Computed values

formula  system  functional  remark  result
amorphous Al2O3 surface bearing 7.2 OH groups per nm²  reaction [C4H10N]* + MoO2Cl2 → Cl* + [C4H10N]MoO2Cl* at a full inhibitor layer of butylamine (bound by BuNH2 + OH* → C4H10N* + H2O; 3.6 per nm²), less one molecule per cell,, simulation cell cross-section 1.11 nm²  r2SCAN+rVV10  an unconfirmed saddle; one patch of a glass that a learned potential made; other bonds change too; the slab has a lower form  transition-state Mo–N distance (reacting atoms) 3.16 angstrom; transition-state Cl–Al distance (reacting atoms) 3.17 angstrom; transition-state Mo–Cl distance (reacting atoms) 2.38 angstrom
a-Si3N4 with 4.3 NH2/nm² and 4.3 NH/nm²  reaction N-H* + MoCl5 → N-MoCl4* + HCl at a full inhibitor layer of methanesulfonic acid (bound by MeSO3H + NH2* → CH3SO3* + NH3; 3.4 per nm²), less one molecule per cell,, simulation cell cross-section 1.16 nm²  r2SCAN+rVV10  one patch of a glass that a learned potential made; the slab has a lower form  transition-state Mo–N distance (reacting atoms) 1.84 angstrom; transition-state N–H distance (reacting atoms) 1.45 angstrom; transition-state Mo–Cl distance (reacting atoms) 3.39 angstrom; transition-state H–Cl distance (reacting atoms) 1.46 angstrom